## a-InGaZnO₄ obtained at a quenching rate of 3 K ps⁻¹, O atom (bonded to 1 In and 2 Ga at 1.83 to 2.21 Å), undefected host, quenched structure no. 7
LAK on r2SCAN geometries results
remark: such values missed their lab check; a learned potential made the glass
C_Q(¹⁷O): 4.93 MHz